DFT results

crystal; symmetry; case; functional; average nearest-neighbor outward relaxation at the defect site [Å]; max. displacement of host atoms [Å]
WMo3S3Te5; Pm; neutral S-on-Te antisite (site 2 of 5), 24-atom cell; r²SCAN+rVV10; -0.077; 0.084
ZrZnGa2; P4/mmm; neutral Zn vacancy, 32-atom cell; r2SCAN meta-GGA; -0.038; 0.065
orthorhombic NiZnGa; #47; neutral Ni vacancy, supercell of 36 atoms; r2SCAN meta-GGA; -0.042; 0.070
tetragonal Mn3Pd12Sb; #123; neutral Mn vacancy (site 1 of 2), supercell of 32 atoms; r2SCAN meta-GGA; -0.032; 0.082
Hf5CuZn4; P4/mmm; neutral Hf vacancy (site 1 of 3), 40-atom cell; r2SCAN meta-GGA; -0.226; 0.227
orthorhombic RhPd14Ag; #38; neutral antisite Rh on the Pd sublattice (site 3 of 7), supercell of 48 atoms; r2SCAN meta-GGA; -0.015; 0.022
tetragonal TiRh2Pd; #123; neutral antisite Ti on the Pd sublattice, supercell of 32 atoms; r2SCAN meta-GGA; 0.004; 0.122
trigonal InGaAl4P6; #156; neutral P vacancy (site 4 of 6), supercell of 48 atoms; r2SCAN meta-GGA; -0.141; 0.389
tetragonal Pb6CdTe7; #139; neutral Pb vacancy (site 3 of 3), supercell of 28 atoms; DFT (PBEsol); -0.026; 0.186
Ta2W3C5; P-6m2; neutral Ta vacancy, 40-atom cell; r2SCAN meta-GGA; 0.096; 0.157
hexagonal Ti7Nb3Ga3Sb3; #189; neutral Sb vacancy, supercell of 32 atoms; r2SCAN meta-GGA; -0.178; 0.500
trigonal Sr2Au6Ge3; #157; neutral Sr vacancy, supercell of 33 atoms; r2SCAN meta-GGA; -0.092; 0.593
monoclinic RhCu2Zn5; #12; neutral antisite Rh on the Zn sublattice (next to 4 Cu, 2 Rh and 6 Zn), supercell of 32 atoms; r2SCAN meta-GGA; 0.007; 0.160
rhombohedral Ca2Rh3P; #166; neutral P vacancy, supercell of 24 atoms; r2SCAN meta-GGA; 0.121; 0.183
monoclinic Y2Sc3AlN6; #6; neutral N vacancy (site 3 of 6), supercell of 24 atoms; r2SCAN meta-GGA; 0.064; 0.163
monoclinic HfSnPt2Se8; #12; neutral Se vacancy (site 1 of 4), supercell of 24 atoms; r²SCAN+rVV10; 0.079; 0.088
BaScAuSe3; P21/m; neutral Au-on-Se antisite (next to 3 Au, 2 Ba and 1 Sc), 24-atom cell; r2SCAN meta-GGA; -0.043; 0.445
monoclinic La2Ni3Ga2; #11; neutral Ni vacancy (6-fold site), supercell of 28 atoms; r2SCAN meta-GGA; 0.101; 0.131
Hf2Rh; Fd-3m; neutral Hf-on-Rh antisite, 24-atom cell; r2SCAN meta-GGA; 0.082; 0.237
rhombohedral IrO3; #167; neutral O vacancy, supercell of 32 atoms; r2SCAN meta-GGA; 0.092; 0.123
hexagonal Hf2PdAl3; #194; neutral antisite Pd on the Al sublattice, supercell of 36 atoms; r2SCAN meta-GGA; -0.004; 0.098
tetragonal HgAl2Po4; #82; neutral Al vacancy (site 1 of 2), supercell of 35 atoms; r2SCAN meta-GGA; -0.329; 0.354
orthorhombic TiWMoAl9; #42; neutral Al vacancy (next to 8 Al, 2 Mo and 2 Ti), supercell of 36 atoms; r2SCAN meta-GGA; -0.048; 0.205
La3Se2S; P-3m1; neutral La vacancy (next to 3 S and 3 Se), 24-atom cell; r2SCAN meta-GGA; 0.033; 0.092